DFT (r2SCAN) gives ErNiSn in Pnma a bare Drude plasma energy of 3.66 eV, a minimum principal-axis bare plasma energy ħω_p,min of 3.28 eV, an energy of the lowest plasmon mode of 14.90 eV, a percentage of solar radiation absorbed by an opaque slab of 50 %, a luminous transmittance of a 10 nm thick film of 33 % and a hyperbolic spectral bandwidth Δ(ħω) of 0.00 eV. DFT (r2SCAN) gives the Y-Sc-Zn compound YSc2Zn9 in R-3m, No. 166 a bare Drude plasma energy of 4.68 eV, a minimum principal-axis bare plasma energy ħω_p,min of 4.44 eV, an energy of the lowest plasmon mode of 13.69 eV, a plasmonic figure of merit −ε′/ε″ at 633 nm of 0.22, a percentage of solar radiation absorbed by an opaque slab of 39 % and a luminous transmittance of a 10 nm thick film of 33 %. DFT (r2SCAN) predicts that the Mg-Ni-Rh compound Mg6NiRh5 in Immm, No. 71 has a bare Drude plasma energy of 6.05 eV, a minimum principal-axis bare plasma energy ħω_p,min of 5.77 eV, an energy of the lowest plasmon mode of 15.19 eV, a plasmonic figure of merit −ε′/ε″ at 633 nm of 0.46, a percentage of solar radiation absorbed by an opaque slab of 33 % and a luminous transmittance of a 10 nm thick film of 31 %. DFT (r2SCAN) predicts that Ca5Cu2In in I4/mcm has a bare Drude plasma energy of 2.40 eV, an energy of the lowest plasmon mode of 10.33 eV, a plasmonic figure of merit −ε′/ε″ at 633 nm of 0.90, a percentage of solar radiation absorbed by an opaque slab of 34 %, a luminous transmittance of a 10 nm thick film of 42 % and a hyperbolic spectral bandwidth Δ(ħω) of 0.00 eV.